First-principles data

Sn–Xe pair (neutral atoms, isolated), pair energy minus the sum of the isolated-atom energies, lowest state found by scalar-relativistic LDA (remark: not checked against measurements) => energy relative to the separated atoms at R = 1.4 Å 64.68 eV, energy relative to the separated atoms at R = 1.5 Å 45.35 eV, energy relative to the separated atoms at R = 1.6 Å 31.86 eV, energy relative to the separated atoms at R = 1.8 Å 15.57 eV, energy relative to the separated atoms at R = 2 Å 7.354 eV, energy relative to the separated atoms at R = 2.2 Å 3.237 eV
ZrSi2 (Cmcm), Ge on Si's site, the 4c Si site whose nearest neighbor is Si at 2.60 Å by r²SCAN (remark: not checked against measurements) => defect formation energy relative to the lowest-energy Ge site at the Zr-rich limit where a native defect becomes spontaneous 0.00 eV, defect formation energy relative to the lowest-energy Ge site at the Si-rich limit where a native defect becomes spontaneous 0.00 eV, relative formation energy of Ge (most stable site = 0) at chemical potentials midway between the two limits 0.00 eV
a stack of α-In2Se3 (fourfold side down), α-In2Se3 (fourfold side up) and α-In2Se3 (fourfold side down) (bottom to top) in AbBcA CaBbC AbBcA stacking, sites lettered from the bottom, anions in capitals by r2SCAN+rVV10 (remark: not checked against measurements) => in-plane lattice constant held at the single-layer value 4.028 angstrom, magnitude of the electrostatic potential step across a lone α-In2Se3 layer on this lattice 1.364 V, E_b per interface 15.52 meV/Å^2, out-of-plane potential difference (top minus bottom, in vacuum) -1364.8 mV, OOP 2D polarization (positive when pointing up) -12.084 pC/m
non-crystalline In–Ga–Zn oxide with [In]:[Ga]:[Zn] = 3:1:2, Zn atom (bonded to 4 O at 1.92 to 2.02 Å), non-defective cell, melt-quench realization 3 by r2SCAN with semicore states (remark: such values missed their lab check; a learned potential made the glass) => nuclear quadrupole coupling constant C_Q of ⁶⁷Zn 20.8 MHz
substitutional Zn at the Sc site 4.9 Å below the Al/Sc-terminated Al3Sc(111) surface by r2SCAN+rVV10 on rescaled rev-vdW-DF2 geometries (remark: the same calculation in rev-vdW-DF2 missed its lab check on pure metals) => substitutional energy of Zn at the Sc site (μ_Zn and μ_Sc from the pure solids) 3.00 eV
Lu–Ir pair (neutral atoms, isolated), pair energy minus the sum of the isolated-atom energies, lowest state found by scalar-relativistic MP2 (remark: not checked against measurements; less sure, as one determinant describes the pair poorly) => energy relative to the separated atoms at R = 0.9 Å 450.0 eV
conversion of cyclo[C(CH)CCHCHCH]* to cyclo[C(CH)CCCHCH]* + H* over IrSi(011) (Si-terminated, axes chosen so that b < a < c) by r2SCAN+rVV10//rev-vdW-DF2 (remark: not checked against measurements) => energy of reaction with all species adsorbed separately 0.08 eV
amorphous HfO2 with 6.7 OH groups/nm², B atom (bonded to 3 Cl, and to O of the surface) of intact adsorbed BCl3, surface coverage 0.84 nm⁻² by PBEsol ΔSCF on r2SCAN+rVV10 geometries (remark: its lab check passed, but had no case like this; one small patch, and a learned potential made the glass; a bond of the surface opens) => B 1s binding energy (referenced to the vacuum level of the adsorbate-free surface, calibrated to one measured line) 197.39 eV
the reaction CH3C(O)O* → CH2C(O)O* + H* on Mo(111) by RPBE//rev-vdW-DF2 => reaction barrier measured from the adsorbed reactant 1.05 eV
intermediate in the aqueous cleavage of the B-O bond of [B(OH)2F-OSiH3]⁻ (a cluster model of borosilicate glass) by OH⁻, 3 further explicit waters, etchant at 1 mol/L, dissociative path; at this point: with the bond broken and nothing in its place by ωB97M-V/SMD//B3LYP-D4 (remark: continuum solvation is poor at so high a charge) => charge of the central B in Knizia's intrinsic atomic orbital scheme 0.94 e, intrinsic atomic orbital (IAO) charge of the departing oxygen -1.05 e
ring-opening reaction of cyclo[C(CHC)CHCHCHCH]* to adsorbed CHCHC(CHC)CHCH over Ni(111) by optB88-vdW//rev-vdW-DF2 (remark: not checked against measurements) => energy of reaction with all species adsorbed separately 0.79 eV
GaN (No. 186), wurtzite phase, tensile loading along [0001] at a fixed pressure of −2 GPa, remaining stresses relaxed, stress and strain measured from the hydrostatically loaded crystal by GGA-PBEsol => true tensile stress σ at ε = 13.4% 31.1 GPa, true tensile stress σ at ε = 15% 30.5 GPa, true tensile stress σ at ε = 17.5% 24.2 GPa